Calculations on a (100)-oriented film of PdCu8 (film thickness ~12 Å, {110}-oriented with respect to the parent cubic axes, Zn in place of the outermost Cu) with WC yield a computed energy gap of 0.0 eV. With SCAN0, we obtain for Na4C4P3N (No. 42) a computed energy gap of 4.5 eV. Calculations on a neutral Ba vacancy in Ba2Pt6SnGe (C2/m) (30-atom cell) with hybrid DFT (HSE06) yield a DOS within ~0.4 eV of EF of 0.246 states/eV per atom. Calculations on the (11-20) facet of Ge3Si2C (No. 156) (3.7 Å slab) with r²SCAN+rVV10 (remark: doubtful: it includes the strain energy of another functional's geometry) yield a surface energy σ of 0.7 J m-2. With HSE06+D3, we obtain for a sheet of In3Ga3SeTe5 (Cm) (1 layer) an average nearest-neighbour interatomic distance of 2.626 Å, a separation of the outermost nuclei along the surface normal of 5.635 Å, a unit cell dimension a of 4.137 Å and a lattice parameter b of 24.30 Å. With HISS, we obtain for the (100) facet of AgZn2AlSe4 (No. 121) (14.4 Å slab) (remark: doubtful: it includes the strain energy of another functional's geometry) a surface energy σ of 0.6 J m-2. Calculations on the neutral point defect V_Cd (site 3 of 3) in ordered Mg0.25Cd0.75Te (No. 6) (supercell size: 32 atoms) with DFT (r2SCAN) yield an average outward displacement of the defect's nearest neighbors of -0.196 Å and a maximum atomic displacement in the host lattice of 0.240 Å. With rev-vdW-DF2, we obtain for LaNiCuSi2 (No. 119) a DOS within ~0.2 eV of EF of 0.444 states/eV per atom.